Calculated properties

Q: What does r²SCAN+rVV10 give for the reaction O-H* + Ni(dmap)2 → O-Ni(dmap)* + Hdmap (first ligand exchange; dmap = 1-dimethylamino-2-propoxo) on α-cristobalite SiO2(101) with 4.9 single silanols per nm² (1.63 nm² cell) (remark: not checked against measurements)?
A: The adsorption energy before reaction, E(adsorbed) − E(separated) is -1.80 eV, the E(separated products) − E(separated reactants) is -0.10 eV, the E(separated products, best site found) − E(separated reactants) is -0.29 eV, the reaction energy from separated reactants to adsorbed products, before desorption is -1.67 eV and the ΔE_des of the gaseous product is 1.57 eV.

Q: What does r²SCAN+rVV10 give for the etch step (*Si)(*SiH)2Si(CH3) + H2O(g) → (*Si)(*SiH)Si(CH3)(OH) + *SiH2 (H2O breaking the Si-Si chain bond) on Si(110), with one H on each top Si atom (1.25 nm² cell) (remark: not checked against measurements)?
A: The E_ads = E(surface + reactant) − E(surface) − E(reactant) is -0.18 eV and the ΔE (separated reactants → product) is 0.68 eV.